Simulation summary

compound	symmetry	system	functional	WF [eV]
TaNbGa6(110) surface	Cmme, #67	6.9 Å thick	DFT-PBE	4.3
PdTaNbSe6	Cm	sheet, 1 layer	DFT (r2SCAN)	5.3